Computed values

Crystal, Symmetry, Case, Method, Remark, Result
GaN (gallium nitride), "P6_3mc, #186", "Sc replacing Ga at the I1 fault, (0001) plane,, charge state 0", r²SCAN, not checked against measurements, "segregation energy at the site closest to the fault plane (negative = bound) 0.010 eV; E_seg at the most stable site near the fault, negative for binding 0.003 eV; change in fault energy per 1% of sites, estimated for a dilute random solid solution 2.2 mJ/m²"
InN (indium nitride), "P6_3mc, #186", "Sn substituting for N at the I2 intrinsic stacking fault on (0001), charge state -1", PBEsol on r²SCAN geometries, not checked against measurements, "dopant segregation energy at the site closest to the fault plane, taken from the side of the polar fault with the lower dopant energy, negative values meaning segregation is favored -0.120 eV"
F incorporated at one Si lattice site in the surface plane of CoSi(100) with mixed Co–Si termination, -, off-site relaxation of F, BEEF-vdW on rescaled rev-vdW-DF2 geometries, the same calculation in rev-vdW-DF2 missed its lab check on pure metals, "seg. energy (ref. like site at depth 4.4 Å, negative favors this site) -3.06 eV"
Ru (ruthenium), "Fm-3m, #225", substitutional Sc on the Ru site at the (111) intrinsic stacking fault, RPBE on rescaled r²SCAN geometries (VASP), not checked against measurements, "segregation energy at the site closest to the fault plane (negative = bound) 0.435 eV; E_seg at the most stable site near the fault, negative for binding -0.104 eV"